Crystal  System  Theory  Remark  Mean O 1s binding energy shift in the initial-state approximation, relative to the same atoms without the defect [eV]
In-Zn-O in the amorphous phase (In:Zn at. ratio 1:2)  11 O atoms (those within 4 Å of the defect) at interstitial H (charge -1; as H on metal; nearest metals In at 1.8 Å, Zn at 1.9 Å, Zn at 2.1 Å, In at 2.9 Å and In at 2.9 Å)  r2SCAN meta-GGA  not checked against measurements; a learned potential made the glass; usually not the lowest form at this charge; without the cell's charged background, about 0.2 eV higher per unit of positive charge  -0.16
Ga-Zn-O in the amorphous phase (Ga:Zn at. ratio 5:1)  11 O atoms (those within 4 Å of the defect) at interstitial H (charge -1; as H on metal; nearest metals Zn at 1.6 Å, Ga at 1.7 Å, Ga at 3.0 Å, Ga at 3.1 Å and Ga at 3.6 Å)  r2SCAN meta-GGA  not checked against measurements; a learned potential made the glass; usually not the lowest form at this charge; without the cell's charged background, about 0.2 eV higher per unit of positive charge  -0.19
amorphous In-Ga-Zn-O (In:Ga:Zn = 4:1:1)  14 O atoms (those within 4 Å of the defect) at an O vacancy holding one H (charge -1; as H on metal; the missing O was bonded to 2 In, 1 Ga and 1 Zn; nearest metals Zn at 2.0 Å, In at 2.2 Å, In at 2.3 Å, Ga at 2.5 Å and Ga at 3.3 Å)  r2SCAN meta-GGA  not checked against measurements; a learned potential made the glass; it may ionize in a larger cell; metals trap two of the electrons, and in HSE06 such forms are almost never as stable as charge +1; without the cell's charged background, about 0.2 eV higher per unit of positive charge  -0.08
amorphous In-Ga-Zn oxide (In:Ga:Zn = 10:1:1)  11 O atoms (those within 4 Å of the defect) at an O vacancy (charge +2; the missing O was bonded to 4 In; nearest metals In at 2.0 Å, In at 2.2 Å, In at 2.3 Å, In at 2.3 Å and Ga at 3.4 Å)  r2SCAN meta-GGA  not checked against measurements; a learned potential made the glass; without the cell's charged background, about 0.2 eV higher per unit of positive charge  0.08